Within r²SCAN, W at the [1-100](11-24) STGB in hcp Ru (tilt axis [1-100], boundary plane (11-24)) (replacing ruthenium 2.6 Å from the grain-boundary plane, one solute atom for every 0.65 nm²) (remark: this method missed its lab check) is found to have an E_seg relative to a substitutional site in bulk Ru (negative if bound) of -0.01 eV.